{"formula": "Mg5BeNiO8", "sg": "Immm", "xc": "AK13", "remark": "doubtful", "hole mass (harmonic mean over directions) [m_e]": 3.496}
{"formula": "orthorhombic Ti₃Pt₃Ge₂Si", "sg": "Imm2", "xc": "r2SCAN", "hole mass (harmonic mean over directions) [m_e]": 0.643}